cobalt magnesium chromium oxide CoMgCr₄O₈ in F-43m by PET-OMat-S (machine-learned potential) (remark: not the ground state) -> lowest optical-branch frequency at the BZ center (negative for an imaginary mode) 199.6 cm^-1
HfZrS4 in Pmmn by PBE -> hole effective mass mh* harmonically averaged over directions 0.392 mₑ
Ga₃NPAs in P3m1, (11-20) plane strained biaxially by +1.2% by PET-OMat-S (machine-learned potential) -> strain-induced change in total energy 2.681 meV/atom, mean in-plane normal stress in the tension-positive convention 1.871 GPa
Cs₂BrCl in P4/mmm by PBE -> calculated minimum direct energy gap 4.901 eV